Calculated properties

Calculations on CaGe2 on 4H-SiC(0001) with r²SCAN with HSE06 band edges (remark: this method failed its lab check) yield an E_c − E_F at the interface of 1.00 eV and an E_F − E_v at the interface of 2.14 eV.
With r²SCAN, we obtain for the HfN/AlP(001) interface an interface energy of 1.23 J/m2.
Calculations on P42/mnm TaO2(100) on R-3m CuRhO2(11-20) with r²SCAN+rVV10 yield a shortest film–substrate distance of 1.81 Å and an interface dipole potential step ΔV of 0.16 eV.
With r²SCAN+rVV10, we obtain for R-3c Zr3O(0001) on Fddd TiSi2(010) a work of separation per unit area of 3.65 J/m2, a shortest film–substrate distance of 2.59 Å and a ΔΦ (Zr3O relative to TiSi2) of 0.04 eV.